{"formula": "amorphous gallium zinc oxide with an atomic Ga:Zn ratio of 1:2", "case": "Zn atom (neighbours O at 1.92, 1.96 and 2.00 Å; H at 1.65 Å; nearest metal Zn at 2.62 Å; 1.65 Å from the defect) at an O vacancy holding one H (charge +1; as H on metal; the missing O was bonded to 1 Ga and 3 Zn; nearest metals Zn at 1.8 Å, Zn at 1.9 Å, Zn at 2.8 Å, Ga at 3.0 Å and Zn at 3.2 Å)", "xc": "r2SCAN meta-GGA", "remark": "not checked against measurements; a learned potential made the glass; includes a lasting rearrangement of the glass; without the cell's charged background, about 0.2 eV higher per unit of positive charge; with the core hole its sign may differ", "initial-state Zn 1s binding-energy shift (relative to its element's mean in the defect-free film) [eV]": 0.74, "initial-state Zn 1s binding-energy shift (relative to the same atom without the defect) [eV]": 0.50}
{"formula": "amorphous indium zinc oxide with an atomic In:Zn ratio of 2:1", "case": "Zn atom (bonded to 4 O; 2.43 Å from the defect) at an O vacancy holding two H (charge +2; as one H on metal and a hydroxyl; the missing O was bonded to 4 In; nearest metals In at 2.1 Å, In at 2.3 Å, In at 2.3 Å, In at 2.7 Å and Zn at 3.7 Å)", "xc": "r2SCAN meta-GGA", "remark": "not checked against measurements; a learned potential made the glass; without the cell's charged background, about 0.2 eV higher per unit of positive charge; with the core hole its sign may differ", "initial-state Zn 1s binding-energy shift (relative to its element's mean in the defect-free film) [eV]": 0.05, "initial-state Zn 1s binding-energy shift (relative to the same atom without the defect) [eV]": -0.12}
{"formula": "amorphous Ga-Zn oxide (Ga:Zn = 5:1)", "case": "Zn atom (bonded to 5 O; to 6 O without the defect; 2.72 Å from the defect) at interstitial H (charge -1; as a hydroxyl; nearest metals Ga at 2.4 Å, Ga at 2.6 Å, Zn at 2.7 Å, Ga at 3.0 Å and Ga at 3.2 Å)", "xc": "r2SCAN meta-GGA", "remark": "not checked against measurements; a learned potential made the glass; metals trap two of the electrons; includes a lasting rearrangement of the glass; without the cell's charged background, about 0.2 eV higher per unit of positive charge; with the core hole its sign may differ", "initial-state Zn 1s binding-energy shift (relative to its element's mean in the defect-free film) [eV]": 0.11, "initial-state Zn 1s binding-energy shift (relative to the same atom without the defect) [eV]": 0.11}
{"formula": "amorphous In-Ga-Zn oxide (In:Ga:Zn = 1:3:6)", "case": "Zn atom (neighbours O at 1.97, 1.98, 2.07, 2.23 and 2.29 Å; nearest metal Zn at 2.88 Å; 2.5 Å from the defect) at interstitial H (charge +1; as a hydroxyl; nearest metals Zn at 2.3 Å, Zn at 2.4 Å, Zn at 2.5 Å, Ga at 2.8 Å and Zn at 2.8 Å)", "xc": "r2SCAN meta-GGA", "remark": "not checked against measurements; a learned potential made the glass; without the cell's charged background, about 0.2 eV higher per unit of positive charge; with the core hole its sign may differ", "initial-state Zn 1s binding-energy shift (relative to its element's mean in the defect-free film) [eV]": 0.32, "initial-state Zn 1s binding-energy shift (relative to the same atom without the defect) [eV]": 0.48}
{"formula": "amorphous indium zinc oxide with an atomic In:Zn ratio of 1:2", "case": "Zn atom (bonded to 5 O; to 4 O without the defect; 2.56 Å from the defect) at interstitial H (charge +1; as a hydroxyl; nearest metals Zn at 2.4 Å, Zn at 2.5 Å, Zn at 2.6 Å, Zn at 2.7 Å and In at 2.7 Å)", "xc": "r2SCAN meta-GGA", "remark": "not checked against measurements; a learned potential made the glass; without the cell's charged background, about 0.2 eV higher per unit of positive charge; with the core hole its sign may differ", "initial-state Zn 1s binding-energy shift (relative to its element's mean in the defect-free film) [eV]": -0.11, "initial-state Zn 1s binding-energy shift (relative to the same atom without the defect) [eV]": 0.07}
{"formula": "amorphous Ga-Zn oxide (Ga:Zn = 1:1)", "case": "Zn atom (bonded to 3 O; to 4 O without the defect; 1.78 Å from the defect) at an O vacancy (charge 0; the missing O was bonded to 1 Ga and 3 Zn; nearest metals Zn at 1.6 Å, Ga at 1.6 Å, Zn at 1.8 Å, Ga at 3.0 Å and Zn at 3.0 Å)", "xc": "r2SCAN meta-GGA", "remark": "not checked against measurements; a learned potential made the glass; with the core hole its sign may differ", "initial-state Zn 1s binding-energy shift (relative to its element's mean in the defect-free film) [eV]": 0.60, "initial-state Zn 1s binding-energy shift (relative to the same atom without the defect) [eV]": 0.58}
{"formula": "amorphous indium zinc oxide with an atomic In:Zn ratio of 1:5", "case": "Zn atom (bonded to 4 O; 2.60 Å from the defect) at interstitial H (charge +1; as a hydroxyl; nearest metals Zn at 2.3 Å, Zn at 2.3 Å, Zn at 2.6 Å, Zn at 2.6 Å and Zn at 2.7 Å)", "xc": "r2SCAN meta-GGA", "remark": "not checked against measurements; a learned potential made the glass; without the cell's charged background, about 0.2 eV higher per unit of positive charge; with the core hole its sign may differ", "initial-state Zn 1s binding-energy shift (relative to its element's mean in the defect-free film) [eV]": -0.03, "initial-state Zn 1s binding-energy shift (relative to the same atom without the defect) [eV]": -0.08}
{"formula": "amorphous indium zinc oxide with an atomic In:Zn ratio of 1:3", "case": "Zn atom (bonded to 4 O; 3.75 Å from the defect) at an O vacancy (charge +2; the missing O was bonded to 4 Zn; nearest metals Zn at 1.5 Å, Zn at 1.9 Å, Zn at 2.8 Å, Zn at 2.9 Å and Zn at 3.0 Å)", "xc": "r2SCAN meta-GGA", "remark": "not checked against measurements; a learned potential made the glass; includes a lasting rearrangement of the glass; without the cell's charged background, about 0.2 eV higher per unit of positive charge; with the core hole its sign may differ", "initial-state Zn 1s binding-energy shift (relative to its element's mean in the defect-free film) [eV]": -0.20, "initial-state Zn 1s binding-energy shift (relative to the same atom without the defect) [eV]": 0.21}
{"formula": "amorphous In-Ga-Zn oxide (In:Ga:Zn = 1:3:2)", "case": "Zn atom (bonded to 4 O; to 3 O without the defect; 3.36 Å from the defect) at interstitial H (charge +1; as a hydroxyl; nearest metals Ga at 2.4 Å, Zn at 2.6 Å, Ga at 2.7 Å, Ga at 2.9 Å and Zn at 3.0 Å)", "xc": "r2SCAN meta-GGA", "remark": "not checked against measurements; a learned potential made the glass; without the cell's charged background, about 0.2 eV higher per unit of positive charge; with the core hole its sign may differ", "initial-state Zn 1s binding-energy shift (relative to its element's mean in the defect-free film) [eV]": 0.78, "initial-state Zn 1s binding-energy shift (relative to the same atom without the defect) [eV]": 0.23}
{"formula": "amorphous 2:3:1 indium-gallium-zinc oxide", "case": "Zn atom (neighbours O at 2.01, 2.10, 2.11, 2.14 and 2.19 Å; nearest metal Zn at 3.01 Å), pristine, quenched model 3", "xc": "r2SCAN meta-GGA", "remark": "not checked against measurements; a learned potential made the glass", "initial-state Zn 1s binding-energy shift (relative to its element's mean in the defect-free film) [eV]": 0.05}